First-principles data

Bi6MoO12 (R-3)
functional: r2SCAN shifted to the HSE06 gap
long-wavelength index of refraction: 2.51
electronic dielectric constant: 6.30
n at 589 nm: 2.70
zero-frequency electronic birefringence Δn(0): 0.055
Δn(589 nm): 0.110
Abbe coefficient: 8.9

tetragonal FeBa2TeO6 (I4/mmm)
functional: r2SCAN+U shifted to the HSE06 gap
long-wavelength index of refraction: 2.03
electronic dielectric constant: 4.12
n at 589 nm: 2.08
zero-frequency electronic birefringence Δn(0): 0.015
Δn(589 nm): 0.017
direct optical absorption onset E_onset at 1 μm⁻¹: 3.73 eV

monoclinic In2Te5 (C2/m)
functional: r2SCAN+rVV10 shifted to the HSE06 gap
long-wavelength index of refraction: 3.56
electronic dielectric constant: 12.7
n at 589 nm: 5.11
zero-frequency electronic birefringence Δn(0): 0.854
Δn(589 nm): 2.572
direct optical absorption onset E_onset at 1 μm⁻¹: 1.64 eV

monoclinic Mg2Na3SbS6 (C2/m)
functional: r2SCAN shifted to the HSE06 gap
long-wavelength index of refraction: 2.30
electronic dielectric constant: 5.28
n at 589 nm: 2.54
zero-frequency electronic birefringence Δn(0): 0.122
Δn(589 nm): 0.250
direct optical absorption onset E_onset at 1 μm⁻¹: 2.25 eV

rhombohedral CdAt2 (R-3m)
functional: r2SCAN+rVV10 shifted to the HSE06 gap
long-wavelength index of refraction: 2.47
electronic dielectric constant: 6.10
n at 589 nm: 2.70
zero-frequency electronic birefringence Δn(0): 0.030
Δn(589 nm): 0.032
direct optical absorption onset E_onset at 1 μm⁻¹: 2.39 eV

trigonal Al4CaBaO8 (P-31m)
functional: r2SCAN shifted to the HSE06 gap
long-wavelength index of refraction: 1.70
electronic dielectric constant: 2.88
n at 589 nm: 1.71
zero-frequency electronic birefringence Δn(0): 0.007
Δn(589 nm): 0.008
Abbe coefficient: 59

As2S3O12 (P21/c)
functional: r2SCAN+rVV10 shifted to the HSE06 gap
long-wavelength index of refraction: 1.71
electronic dielectric constant: 2.93
n at 589 nm: 1.73
zero-frequency electronic birefringence Δn(0): 0.018
Δn(589 nm): 0.021
Abbe coefficient: 51

triclinic AuSb2Xe2F12 (P-1)
functional: r2SCAN+rVV10 shifted to the HSE06 gap
long-wavelength index of refraction: 1.65
electronic dielectric constant: 2.73
n at 589 nm: 1.74
zero-frequency electronic birefringence Δn(0): 0.265
Δn(589 nm): 0.343
direct optical absorption onset E_onset at 1 μm⁻¹: 2.16 eV

monoclinic Sb2O5 (C2/c)
functional: r2SCAN shifted to the HSE06 gap
long-wavelength index of refraction: 2.05
electronic dielectric constant: 4.19
n at 589 nm: 2.14
zero-frequency electronic birefringence Δn(0): 0.071
Δn(589 nm): 0.076
direct optical absorption onset E_onset at 1 μm⁻¹: 2.55 eV
experiment: refractive index = 2 (at 589 nm)

zircon-type TaBO4
functional: r2SCAN shifted to the HSE06 gap
long-wavelength index of refraction: 2.09
electronic dielectric constant: 4.39
n at 589 nm: 2.13
zero-frequency electronic birefringence Δn(0): 0.061
Δn(589 nm): 0.059
Abbe coefficient: 40

tetragonal ZnMgGeO4 (P4_122)
functional: r2SCAN shifted to the HSE06 gap
long-wavelength index of refraction: 1.83
electronic dielectric constant: 3.36
n at 589 nm: 1.86
zero-frequency electronic birefringence Δn(0): 0.002
Δn(589 nm): 0.002
Abbe coefficient: 44

monoclinic Al2BaP2 (P2_1/c)
functional: r2SCAN shifted to the HSE06 gap
long-wavelength index of refraction: 3.08
electronic dielectric constant: 9.46
n at 589 nm: 3.78
zero-frequency electronic birefringence Δn(0): 0.135
Δn(589 nm): 0.362
direct optical absorption onset E_onset at 1 μm⁻¹: 1.74 eV

orthorhombic Sc2Cu2O5 (Pna2_1)
functional: r2SCAN shifted to the HSE06 gap
long-wavelength index of refraction: 2.07
electronic dielectric constant: 4.29
n at 589 nm: 2.13
zero-frequency electronic birefringence Δn(0): 0.072
Δn(589 nm): 0.084
Abbe coefficient: 22

cubic ZrP2O7 (Pa-3)
functional: r2SCAN shifted to the HSE06 gap
long-wavelength index of refraction: 1.61
electronic dielectric constant: 2.60
n at 589 nm: 1.63
Abbe coefficient: 48
direct optical absorption onset E_onset at 1 μm⁻¹: 6.70 eV
theoretical blueshift of the absorption onset from the bandgap: 0.20 eV

monoclinic BiSrNaSe3 (P2_1/m)
functional: r2SCAN shifted to the HSE06 gap+SOC
long-wavelength index of refraction: 2.86
electronic dielectric constant: 8.17
n at 589 nm: 3.60
zero-frequency electronic birefringence Δn(0): 0.188
Δn(589 nm): 0.651
direct optical absorption onset E_onset at 1 μm⁻¹: 1.81 eV

monoclinic UIn2BaBr8 (P2/m)
functional: r2SCAN+U shifted to the HSE06 gap
long-wavelength index of refraction: 1.89
electronic dielectric constant: 3.58
n at 589 nm: 2.00
zero-frequency electronic birefringence Δn(0): 0.102
Δn(589 nm): 0.177
direct optical absorption onset E_onset at 1 μm⁻¹: 2.32 eV

orthorhombic Ga4CaO7 (Pmn2_1)
functional: r2SCAN shifted to the HSE06 gap
long-wavelength index of refraction: 1.72
electronic dielectric constant: 2.95
n at 589 nm: 1.75
zero-frequency electronic birefringence Δn(0): 0.019
Δn(589 nm): 0.019
Abbe coefficient: 37

orthorhombic C12H8Cl2N4Ni (Fdd2)
functional: r2SCAN+rVV10 shifted to the HSE06 gap
long-wavelength index of refraction: 1.82
electronic dielectric constant: 3.31
n at 589 nm: 1.86
zero-frequency electronic birefringence Δn(0): 0.337
Δn(589 nm): 0.376
Abbe coefficient: 24

HfVO4F (C2/m)
functional: r2SCAN shifted to the HSE06 gap
long-wavelength index of refraction: 2.00
electronic dielectric constant: 4.01
n at 589 nm: 2.06
zero-frequency electronic birefringence Δn(0): 0.146
Δn(589 nm): 0.161
Abbe coefficient: 26

Sr2CoMoO6 (P21/c)
functional: r2SCAN+U shifted to the HSE06 gap
long-wavelength index of refraction: 2.31
electronic dielectric constant: 5.33
n at 589 nm: 2.47
zero-frequency electronic birefringence Δn(0): 0.004
Δn(589 nm): 0.008
direct optical absorption onset E_onset at 1 μm⁻¹: 2.88 eV

tetragonal NpBa2Se2S2 (I4/mmm)
functional: r2SCAN+rVV10 shifted to the HSE06 gap
long-wavelength index of refraction: 2.42
electronic dielectric constant: 5.84
n at 589 nm: 2.71
zero-frequency electronic birefringence Δn(0): 0.048
Δn(589 nm): 0.105
direct optical absorption onset E_onset at 1 μm⁻¹: 2.29 eV

monoclinic SnRbFrO3 (C2/c)
functional: r2SCAN shifted to the HSE06 gap
long-wavelength index of refraction: 1.79
electronic dielectric constant: 3.22
n at 589 nm: 1.83
zero-frequency electronic birefringence Δn(0): 0.053
Δn(589 nm): 0.060
Abbe coefficient: 30

BaSnF4 (R-3m)
functional: r2SCAN shifted to the HSE06 gap
long-wavelength index of refraction: 1.71
electronic dielectric constant: 2.93
n at 589 nm: 1.74
zero-frequency electronic birefringence Δn(0): 0.011
Δn(589 nm): 0.016
Abbe coefficient: 30

monoclinic V2TiO6 (Cm)
functional: r2SCAN+U shifted to the HSE06 gap
long-wavelength index of refraction: 2.33
electronic dielectric constant: 5.45
n at 589 nm: 2.46
zero-frequency electronic birefringence Δn(0): 0.265
Δn(589 nm): 0.321
direct optical absorption onset E_onset at 1 μm⁻¹: 2.64 eV

tetragonal PdFr2F5 (P4/mmm)
functional: r2SCAN shifted to the HSE06 gap
long-wavelength index of refraction: 1.77
electronic dielectric constant: 3.15
n at 589 nm: 1.95
zero-frequency electronic birefringence Δn(0): 0.517
Δn(589 nm): 0.906
direct optical absorption onset E_onset at 1 μm⁻¹: 3.01 eV

orthorhombic PtNiLiO4 (Imma)
functional: r2SCAN+U shifted to the HSE06 gap
long-wavelength index of refraction: 2.50
electronic dielectric constant: 6.27
n at 589 nm: 3.34
zero-frequency electronic birefringence Δn(0): 0.236
Δn(589 nm): 0.837
direct optical absorption onset E_onset at 1 μm⁻¹: 2.06 eV

trigonal Pu2CaK3O9 (P-3m1)
functional: r2SCAN shifted to the HSE06 gap
long-wavelength index of refraction: 2.13
electronic dielectric constant: 4.52
n at 589 nm: 2.26
zero-frequency electronic birefringence Δn(0): 0.029
Δn(589 nm): 0.052
direct optical absorption onset E_onset at 1 μm⁻¹: 2.51 eV

Sr2FeF7 (P21/c)
functional: r2SCAN+U shifted to the HSE06 gap
long-wavelength index of refraction: 1.54
electronic dielectric constant: 2.39
n at 589 nm: 1.56
zero-frequency electronic birefringence Δn(0): 0.009
Δn(589 nm): 0.010
Abbe coefficient: 57

Tl2NpPuS4 (P2/m)
functional: r2SCAN+rVV10 shifted to the HSE06 gap
long-wavelength index of refraction: 2.68
electronic dielectric constant: 7.17
n at 589 nm: 3.35
zero-frequency electronic birefringence Δn(0): 0.243
Δn(589 nm): 1.037
direct optical absorption onset E_onset at 1 μm⁻¹: 2.05 eV

RbCeF5 (C2/c)
functional: r2SCAN shifted to the HSE06 gap
long-wavelength index of refraction: 1.60
electronic dielectric constant: 2.57
n at 589 nm: 1.63
zero-frequency electronic birefringence Δn(0): 0.059
Δn(589 nm): 0.064
Abbe coefficient: 29

monoclinic Cs2GeOSeS (C2/m)
functional: r2SCAN+rVV10 shifted to the HSE06 gap
long-wavelength index of refraction: 1.89
electronic dielectric constant: 3.58
n at 589 nm: 1.95
zero-frequency electronic birefringence Δn(0): 0.221
Δn(589 nm): 0.263
Abbe coefficient: 22

triclinic C15H11N3O6 (P-1)
functional: r2SCAN+rVV10 shifted to the HSE06 gap
long-wavelength index of refraction: 1.78
electronic dielectric constant: 3.17
n at 589 nm: 1.83
zero-frequency electronic birefringence Δn(0): 0.353
Δn(589 nm): 0.398
Abbe coefficient: 20